DFT results

r2SCAN meta-GGA gives tetragonal CaNPtSi [#129] a N(E) within ~0.2 eV of EF of 0.187 states/eV per atom.

DFT (PBEsol) gives tetragonal Ag2Rh5 intermetallic [#139] (+3% [001] uniaxial strain, lateral dimensions fixed) (remark: without LO-TO splitting) a top zone-centre optical mode of 224 cm⁻¹.

r2SCAN meta-GGA gives CsAgZnTe2 [I-4m2] a calculated minimum direct band gap of 1.062 eV.

DFT (PBEsol) predicts that hexagonal hafnium lead carbide Hf2PbC [#194] ((0001) biaxial strain, ε = +1.5%) has a lowest ω_opt(Γ) (< 0 if imaginary) of 45.74 cm⁻¹.